DFT results

With HSE06 on r2SCAN geometries, we obtain for an O atom (bonded to 3 In and 1 Zn; 3.06 Å from the defect) at an O vacancy (charge 0; the missing O was bonded to 2 In and 2 Ga; nearest metals Ga at 1.6 Å, In at 1.8 Å, In at 2.5 Å, Ga at 2.8 Å and Zn at 2.9 Å) in amorphous indium gallium zinc oxide with an atomic ratio of In:Ga:Zn = 2:3:1 (remark: such values missed their lab check; a learned potential made the glass) a quadrupole coupling C_Q of ¹⁷O of 3.16 MHz. With LAK on r2SCAN geometries, we obtain for an O atom (bonded to 3 Ga; 2.06 Å from the defect) at an O vacancy (charge +2; the missing O was bonded to 3 Ga; nearest metals Ga at 1.8 Å, Ga at 1.9 Å, Ga at 2.6 Å, Ga at 3.2 Å and Ga at 3.3 Å) in a-GaZnO (Ga:Zn = 5:1) (remark: such values missed their lab check; a learned potential made the glass; includes a lasting rearrangement of the glass) a quadrupole coupling C_Q of ¹⁷O of 5.82 MHz.